{"formula": "LiAgCdSnSe4", "sg": "I-4", "xc": "r2SCAN", "volume [Å³/atom]": 27}
{"formula": "CaScTa2O3N3", "sg": "R3", "xc": "HSE06", "volume [Å³/atom]": 12}
{"formula": "Lu5Pb3Ge", "sg": "Cmc21", "xc": "r2SCAN", "volume [Å³/atom]": 26}
{"formula": "YOs₂", "sg": "Fd-3m, #227", "xc": "r2SCAN", "volume [Å³/atom]": 18}